First-principles data

Q: What does DFT (r2SCAN) give for RhSnSbO6 in P42nm (at 300 K)?
A: The lattice thermal conductivity along the a axis is 30 W/(m K), the κL along b is 30 W/(m K) and the κL along c is 43 W/(m K).

Task: estimate the DFT (r2SCAN) result for LaYO2(CN2) in P3m1.
Answer: C11 166 GPa, C12 86.6 GPa, C13 83.2 GPa, C33 207 GPa, C44 6.3 GPa and C14 -3.4 GPa